DFT results

At the rev-vdW-DF2 level, TaSe2 (P-6m2, hexagonal) shows a formation energy of -0.81 eV per atom.
At the r2SCAN+rVV10 level, La2O2Te (I4/mmm, tetragonal) shows a formation energy of -3.34 eV per atom.
According to r2SCAN meta-GGA, TaMo6 (I4/mmm, tetragonal) has a formation energy of -0.08 eV per atom.
According to r2SCAN meta-GGA, Sr5Ag2 (C2/c, monoclinic) has a formation energy of -0.17 eV per atom.
At the r2SCAN meta-GGA level, Mn5Fe3 (Cmmm, orthorhombic) shows a formation energy of 0.07 eV per atom.
According to r2SCAN meta-GGA, MgSb2O4 (P4_2/mbc, tetragonal) has a formation energy of -1.91 eV per atom.
According to r2SCAN meta-GGA, Sr24TaNb15O64 (R3m) has a formation energy of -3.15 eV per atom.
At the r2SCAN meta-GGA level, NiSn(BO3)2 (R-3) shows a formation energy of -2.11 eV per atom.
According to r2SCAN meta-GGA, Al7Ti8SbN16 (P-1) has a formation energy of -1.34 eV per atom.
At the r2SCAN meta-GGA level, LaCo4Ni (P-6m2, hexagonal) shows a formation energy of 0.02 eV per atom.
At the r2SCAN meta-GGA level, Ge2SiAs3 (C2/m) shows a formation energy of -0.08 eV per atom.
At the r2SCANh level, LuBi16Sc15O48 (R3) shows a formation energy of -2.54 eV per atom.
At the r2SCAN+rVV10 level, BaGeTeO6 (P-6c2, hexagonal) shows a formation energy of -2.02 eV per atom.
At the r2SCAN meta-GGA level, Ag6InSb (Pmm2, orthorhombic) shows a formation energy of 0.00 eV per atom.
According to DFT-LDA, BaNi12B6 (R-3m, rhombohedral) has a formation energy of -0.38 eV per atom.
According to r2SCAN meta-GGA, Ba2Ca2Cu3HgO8 (P4/mmm, tetragonal) has a formation energy of -1.92 eV per atom.